First-principles data

* o-hafnium oxide (Pca2_1, orthorhombic), Ti incorporated on the Hf sublattice (TiHf), charge -1, spin 1/2, about C1 symmetry, nucleus: O with 2 Hf at 2.02 to 2.10 Å and 1 Ti at 2.10 Å, 2.1 Å from the atom with the most spin: HSE06 (remark: the electron may be partly the host's own) Fermi contact hyperfine coupling a_iso of ¹⁷O 3.05 MHz, ¹⁷O dipolar hyperfine coupling T (A∥ = a_iso + 2T) -1.41 MHz, oxygen-17 quadrupole coupling constant (QCC) 1.54 MHz, quadrupole asymmetry parameter 0.55, net unpaired spin inside the atomic Voronoi polyhedron 0.008 electrons, PAW-sphere p spin population of the atom -0.003 electrons
* low-cristobalite SiO2(101) (single-silanol coverage: 4.9 nm⁻²), band of the antisymmetric Ir-C stretch of CH bonded to two C and Ir (mixed with the skeletal bend at CH bonded to two C and Ir; rock of CH2 bonded to two C; the higher in wavenumber of 2 such; 2 modes per cell) at the reacting site after the step O-H* + Ir(EtCp)(cod) → O-Ir(cod)* + EtCpH (cod = 1,5-cyclooctadiene), 1.6 nm² cell: rev-vdW-DF2 (remark: such values missed their lab check in r2SCAN+rVV10; the product may have lower forms) intensity-weighted average harmonic wavenumber 497 1/cm
* the reaction Ru(cod)(CO)3* → Ru(cod)(CO)2* + CO* on Ru(0001) precovered with 7.5 O per nm², 1.59 nm² cell, cod: 1,5-cyclooctadiene: harmonic transition-state theory on rev-vdW-DF2 (remark: this method missed its lab check on clean surfaces' barriers; the barrier may be far too high, as the path may not begin at the reactant's lowest pose; may be too fast, as any rise to the separated fragments isn't counted) log10 of the reactive uptake coefficient at 300 °C, excluding site blocking by the layer 0.0